{"formula": "Rb4CuO4 (rubidium copper oxide)", "sg": "P-1, #2", "xc": "r2SCAN", "density [g/cm³]": 4.15, "energy above competing phases [meV/atom]": 67, "cohesive energy [eV/atom]": 3.12}
{"formula": "CaSe·2H2O", "sg": "P4mm", "xc": "r2SCAN+rVV10", "energy of formation [eV per atom]": -1.34}